DFT results

We ran PBE on ordered Hf$_{0.5}$Ti$_{0.5}$NiSi$_2$ (Pm) (ε_[100] = -1%, uniaxial) (remark: doubtful: the k-mesh, or the interpolation on it, may be too coarse) and found that its electronic DOS in a window of about ±0.2 eV centered on the Fermi energy is 0.578 states/eV per atom.

When S2 Ta1 Te2 W1 (P$\bar{6}$m2) is calculated with LDA, the electronic DOS in a window of about ±0.2 eV centered on the Fermi energy is 0.585 states/eV per atom.

When ordered Nb$_{0.5}$Ta$_{0.5}$C (P4/mmm) is calculated with LDA, the electronic DOS in a window of about ±0.2 eV centered on the Fermi energy is 0.343 states/eV per atom and the average electron speed at the Fermi level is 8.436 10⁵ m/s.

We ran WC on Ta2WMo2 (I4mm) (-1.5% biaxial strain in the (001) plane) and found that its electronic DOS in a window of about ±0.2 eV centered on the Fermi energy is 0.489 states/eV per atom.

We ran LAK on O4 Pb1 V1 (Cmmm) (remark: not the ground state) and found that its electronic DOS in a window of about ±0.2 eV centered on the Fermi energy is 0.045 states/eV per atom, its near-E$_F$ spin polarization is 57.71 % and its maximum site-projected spin moment is 0.965 Bohr magnetons.

When N3 Ti2 Zr1 (Immm) (biaxially strained by +1% in the (001) plane) is calculated with WC, the electronic DOS in a window of about ±0.2 eV centered on the Fermi energy is 0.430 states/eV per atom.

We ran PBE on L10 AuCu and found that its electronic DOS in a window of about ±0.2 eV centered on the Fermi energy is 0.296 states/eV per atom, its shear modulus (VRH average) is 35.68 GPa, its modulus of elasticity (Hill average) is 98.71 GPa, its elastic stiffness coefficient c$_{11}$ is 190.9 GPa, its elastic stiffness coefficient c$_{12}$ is 113.8 GPa and its elastic stiffness coefficient c$_{13}$ is 127.3 GPa. Experimentally, AuCu (fcc, Fm-3m) has a Young's modulus of 102.97 GPa (polycrystal).

When ordered InP$_{0.5}$Sb$_{0.5}$ (R3m) (ε_[1$\bar{1}$00] = +2.4%, uniaxial) is calculated with PBE, the electronic DOS in a window of about ±0.2 eV centered on the Fermi energy is 0.060 states/eV per atom, the E$_{strained}$ − E$_{unstrained}$ is 3.215 meV atom⁻¹ and the uniaxial stress σ (positive in tension) is 1.395 GPa.

We ran PBE on Ge3 Ni1 Pt5 Si1 (Amm2) and found that its electronic DOS in a window of about ±0.2 eV centered on the Fermi energy is 0.409 states/eV per atom.

When BAs (Fm-3m) is calculated with revPBE, the electronic DOS in a window of about ±0.2 eV centered on the Fermi energy is 0.393 states/eV per atom and the average electron speed at the Fermi level is 12.43 10⁵ m/s.

When CaBe2Ge2-type SrPd$_2$Sb$_2$ is calculated with LAK, the electronic DOS in a window of about ±0.2 eV centered on the Fermi energy is 0.433 states/eV per atom.

We ran PBE on hcp tantalum (P6$_3$/mmc) and found that its electronic DOS in a window of about ±0.2 eV centered on the Fermi energy is 1.302 states/eV per atom, its average electron speed at the Fermi level is 4.617 10⁵ m/s and its total energy with respect to the P42/mnm structure is 278.0 meV atom⁻¹.